DFT results

| formula | symmetry | method | result | observed |
|---|---|---|---|---|
| SrFeAsH | P4/nmm, No. 129 | r2SCAN | density 5.05 g/cm³; energy above competing phases -6 meV/atom; cohesive energy 3.62 eV/atom | - |
| Zr<sub>2</sub>Se<sub>3</sub> | R-3m, No. 166 | r2SCAN+D4 | density 5.85 g/cm³; energy above competing phases 135 meV/atom; states at Fermi level 0.31 per eV per atom | - |
| rhombohedral Ni<sub>3</sub>Se<sub>2</sub> | - | r2SCAN | density 7.47 g/cm³; energy above competing phases -21 meV/atom; cohesive energy 4.09 eV/atom; states at Fermi level 0.43 per eV per atom | density = 7.287 g/cm³ (rhombohedral, X-ray density) |
| Li4BN2Cl | R-3m | r2SCAN | density 1.64 g/cm³ | - |
| Ni<sub>3</sub>Pt<sub>3</sub>SnTe<sub>2</sub> | I4mm, No. 107 | r2SCAN | density 12.11 g/cm³; energy above competing phases 138 meV/atom; cohesive energy 4.49 eV/atom; states at Fermi level 0.34 per eV per atom | - |
| BiOBr | Pnma, No. 62 | r2SCAN+rVV10 | density 7.77 g/cm³; energy above competing phases 93 meV/atom; cohesive energy 3.49 eV/atom | BiOBr (tetragonal, P4/nmm): density = 8.08 g/cm³ (298 K) |
| La<sub>3</sub>Sn | Pm-3m, No. 221 | r2SCAN | density 6.91 g/cm³; energy above competing phases -1 meV/atom; cohesive energy 4.32 eV/atom; states at Fermi level 1.24 per eV per atom | - |
| Bi<sub>4</sub>Br<sub>3</sub> | P-31m, No. 162 | r2SCAN+rVV10 | density 6.82 g/cm³; cohesive energy 2.51 eV/atom; states at Fermi level 0.073 per eV per atom | - |
| SrPd<sub>3</sub>Cu<sub>2</sub> | P6/mmm, No. 191 | r2SCAN | density 8.48 g/cm³; energy above competing phases 2 meV/atom; cohesive energy 4.04 eV/atom; states at Fermi level 0.36 per eV per atom | - |
| Rb<sub>2</sub>CuInH<sub>4</sub> | Amm2, No. 38 | r2SCAN | density 3.37 g/cm³; energy above competing phases 256 meV/atom; cohesive energy 2.10 eV/atom; states at Fermi level 0.17 per eV per atom | - |
| Sr<sub>2</sub>Ga<sub>3</sub>SnH<sub>3</sub> | P3m1, No. 156 | r2SCAN+rVV10 | density 5.13 g/cm³; energy above competing phases 2 meV/atom; cohesive energy 3.16 eV/atom | - |
| PbO | P4/nmm, No. 129 | r2SCAN | density 8.70 g/cm³ | density = 9.334 g/cm³ (litharge, tetragonal, X-ray) |